Simulation summary

| compound | case | method | remark | Fermi level, counted upwards from the conduction band minimum, at which the ion takes two electrons and parts into a neutral O vacancy and a distant ion (charge +1) [eV] |
|---|---|---|---|---|
| F occupying the oxygen site in amorphous 3:2:1 In-Ga-Zn oxide | on the oxygen site formerly bound to gallium at 1.89 Å, zinc at 1.94 Å and indium at 2.18 and 2.49 Å | DFT-HSE06 | a learned potential made the glass; not checked against measurements; one site in one model | 0.83 |
| Cl occupying the oxygen site in amorphous 3:1:1 In-Ga-Zn oxide | oxygen position formerly bound to three zinc atoms at 1.96, 2.06 and 2.14 Å and one indium atom at 2.08 Å | DFT-r2SCAN | a learned potential made the glass; not checked against measurements; one site in one model | 0.90 |
| amorphous InGaZnO4 with one O atom replaced by F | on the oxygen site formerly bound to zinc at 1.97 Å, gallium at 2.01 Å and indium at 2.11 and 2.54 Å | HSE06 (relaxed in HSE06) | a learned potential made the glass; not checked against measurements; one site in one model | 0.46 |
| Cl on O's site in amorphous In-Ga oxide (In:Ga = 1:2) | at an O site originally bonded to Ga at 1.88 Å, Ga at 1.94 Å, Ga at 2.03 Å, Ga at 2.07 Å | DFT-HSE06 | a learned potential made the glass; not checked against measurements; one site in one model; includes a lasting rearrangement of the glass | 0.09 |
| F on O's site in amorphous In-Ga-Zn oxide (In:Ga:Zn = 2:1:2) | at an O site originally bonded to Zn at 1.98 Å, In at 2.08 Å, In at 2.09 Å | DFT-HSE06 | a learned potential made the glass; not checked against measurements; one site in one model | 0.61 |
| substitutional Cl on the O site in amorphous In-Ga-O (In:Ga = 2:1) | at an O site with original bond lengths of 1.86 and 1.94 Å (Ga–O) and 2.26 Å (In–O) | DFT-HSE06 | a learned potential made the glass; not checked against measurements; one site in one model; includes a lasting rearrangement of the glass | 1.21 |
| Cl on O's site in amorphous In-Ga oxide (In:Ga = 3:1) | at an O site originally bonded to Ga at 1.84 Å, Ga at 1.98 Å, In at 2.24 Å, In at 2.43 Å | DFT-r2SCAN | a learned potential made the glass; not checked against measurements; one site in one model; includes a lasting rearrangement of the glass | 0.96 |
| F occupying the oxygen site in amorphous 1:2:1 In-Ga-Zn oxide | oxygen site, original nearest neighbors: Ga 1.85 Å, Zn 1.94 Å, In 2.27 Å | HSE06 (relaxed in HSE06) | a learned potential made the glass; not checked against measurements; one site in one model | 0.41 |